Calculated properties

Q: What does DFT (r2SCAN) give for B31 NiSi?
A: The a-axis CTE at 300 K is 18.6 ×10⁻⁶ K⁻¹, the coefficient of linear thermal expansion (CLTE) parallel to b at 300 K is -7.5 ×10⁻⁶ K⁻¹ and the αc(300 K) is 17.8 ×10⁻⁶ K⁻¹.
In the lab, NiSi (Pnma) shows a linear thermal expansion coefficient of 12 10⁻⁶/K (approximate average for polycrystalline thin film).

Q: What does DFT (r2SCAN) give for Zr5AgSb3 (space group P63/mcm, hexagonal)?
A: The a-axis CTE at 300 K is 8.3 ×10⁻⁶ K⁻¹, the coefficient of linear thermal expansion (CLTE) parallel to b at 300 K is 8.3 ×10⁻⁶ K⁻¹ and the αc(300 K) is 12.7 ×10⁻⁶ K⁻¹.